According to PET-OMat-S (machine-learned potential), tetragonal Cu1 P2 Si1 [#122] (biaxially strained by -1.2% in the (001) plane) has an E(ε) − E(0) of 1.502 meV atom⁻¹ and an average of the two in-plane principal stresses (tension taken as positive) of -1.054 GPa.
At the GGA-PBEsol level, orthorhombic Ag2 S1 [#63] (+2.4% biaxial strain in (100), no Poisson relaxation) (remark: doubtful) shows a relative permittivity εr (electronic contribution, averaged over directions) of 9.596 and a directionally averaged long-wavelength refractive index of 3.098. In experiments on unstrained Ag2 S1 (P21/c), the refractive index is 3.55 (at 589 nm).
According to GGA-PBEsol, a sheet of Al2 Ga1 In3 Se6 (under an in-plane biaxial strain of +0.75%) has a ⟨dNN⟩ of 2.550 angstrom, a distance between the outermost atomic planes of 5.093 angstrom, a distance from gallium to the closest atom in its first coordination shell of 2.538 angstrom and a first-shell Ga bond distance (max.) of 2.625 angstrom.
According to SevenNet-0 (machine-learned potential), orthorhombic Cu1 Ni1 Sn2 [#58] has a lowest ω_opt(Γ) (< 0 if imaginary) of 33.45 cm-1.
According to r²SCAN, Li4Cu3FeF12 [P-1] has a highest spin magnetic moment among all atomic sites of 4.240 Bohr magnetons.
At the SevenNet-0 (machine-learned potential) level, Pb4SSeTe2 [C2/m] shows a formation enthalpy of -0.5 eV/atom.
According to PBEsol+D3(BJ), Ga2TeSe [P-6m2] (+1.6% uniaxial strain along [1-100]) has an E(ε) − E(0) of 1.493 meV atom⁻¹ and a tension-positive uniaxial stress of 1.230 GPa.
At the r²SCAN level, monoclinic Be1 S1 Te1 Zn1 [#8] (+1.6% biaxial strain in (001), no Poisson relaxation) (remark: doubtful) shows an electron band mass of 0.43 m₀.
According to GGA-PBEsol, rhombohedral Hf1 Li2 O6 W1 [#146] (remark: doubtful: it includes the strain energy of another functional's geometry) has a formation enthalpy of -2.7 eV/atom.
At the GFN1-xTB (tight binding) level, WMoSe4 [P-6m2] (-1.2% biaxial strain in the (0001) plane) shows an E(ε) − E(0) of 3.065 meV atom⁻¹ and an average of the two in-plane principal stresses (tension taken as positive) of -2.169 GPa.
At the MS2 level, cubic Hf1 Pt1 Si1 [#216] (+2% biaxial strain in (110), no Poisson relaxation) shows an E(ε) − E(0) of 17.32 meV atom⁻¹ and an average of the two in-plane principal stresses (tension taken as positive) of 7.330 GPa.
At the r²SCAN level, V2SeP [P-6m2] shows a N(E) within ~0.2 eV of EF of 0.643 states/eV per atom and an average Fermi velocity of 3.088 10⁵ m/s.